B₄C (tetraboron carbide) (Cm) by DFT (r2SCAN) => density 2.54 g cm⁻³, E_compound − E_competing phases -41 meV atom⁻¹, atomization energy per atom 6.58 eV/atom [observed: B4C (boron carbide type, R-3m): density 2.52 g/cm³; B4C (R-3m): cohesive energy 6.26 eV per atom]
Al₈BiAs₇ (F4̄3m) by DFT (r2SCAN) => density 4.12 g cm⁻³, E_compound − E_competing phases 36 meV atom⁻¹, atomization energy per atom 3.71 eV/atom
TlIn₅S₆ (P2₁/m) by DFT (r2SCAN) => density 5.23 g cm⁻³, E_compound − E_competing phases -6 meV atom⁻¹, atomization energy per atom 3.36 eV/atom
Fe3Pd13 (Im-3m) by DFT (r2SCAN) => density 11.08 g cm⁻³, E_compound − E_competing phases 17 meV atom⁻¹, atomization energy per atom 4.33 eV/atom, total DOS at the Fermi energy 0.80 per eV per atom
Pd3Te2 (Cmcm) by r²SCAN+rVV10 => density 9.77 g cm⁻³, E_compound − E_competing phases 45 meV atom⁻¹, atomization energy per atom 4.01 eV/atom, total DOS at the Fermi energy 0.53 per eV per atom [observed: density 9.87 g/cm³ (Rh3Te2 type, X-ray density, X-ray diffraction)]
FeIn₃Ti₂O₁₀ (P2₁) by r²SCAN+U => density 5.96 g cm⁻³, E_compound − E_competing phases 11 meV atom⁻¹
La2ZrSe5 (Pnma) by r²SCAN+rVV10 => density 6.39 g cm⁻³, E_compound − E_competing phases -41 meV atom⁻¹, atomization energy per atom 5.60 eV/atom
Zn18TaW17N36 (P-6m2) by DFT (r2SCAN) => density 11.67 g cm⁻³, E_compound − E_competing phases 43 meV atom⁻¹, atomization energy per atom 5.19 eV/atom, total DOS at the Fermi energy 0.04 per eV per atom
Li₂SrP₂ (I4/mmm) by DFT (r2SCAN) => density 2.93 g cm⁻³, E_compound − E_competing phases -18 meV atom⁻¹, atomization energy per atom 3.33 eV/atom
LiPd₇ (Fm3̄m) by DFT (r2SCAN) => density 10.68 g cm⁻³, E_compound − E_competing phases -17 meV atom⁻¹, atomization energy per atom 3.94 eV/atom, total DOS at the Fermi energy 1.10 per eV per atom
RbCu3S2 (C2/m) by r²SCAN+rVV10 => density 5.18 g cm⁻³, E_compound − E_competing phases 18 meV atom⁻¹, atomization energy per atom 3.80 eV/atom
FeB-type LaCu by DFT (r2SCAN) => density 6.84 g cm⁻³, E_compound − E_competing phases -9 meV atom⁻¹, atomization energy per atom 4.08 eV/atom, total DOS at the Fermi energy 0.60 per eV per atom
Ti₅Al₁₁ (P4mm) by DFT (r2SCAN) => density 3.55 g cm⁻³, E_compound − E_competing phases 17 meV atom⁻¹, atomization energy per atom 4.38 eV/atom, total DOS at the Fermi energy 0.39 per eV per atom
ZrGe2 (Cmcm) by DFT-PBEsol => density 7.37 g cm⁻³, E_compound − E_competing phases -98 meV atom⁻¹, total DOS at the Fermi energy 0.27 per eV per atom
fluorite-type SrCl2 (Fm-3m) by DFT (r2SCAN) => density 3.08 g cm⁻³, atomization energy per atom 4.32 eV/atom [observed: density 3.05 g/cm³ (given as specific gravity), cohesive energy 295.9 kcal/mol]
Cd5Te4S (R3m) by DFT (r2SCAN) => density 5.54 g cm⁻³, E_compound − E_competing phases 32 meV atom⁻¹, atomization energy per atom 2.32 eV/atom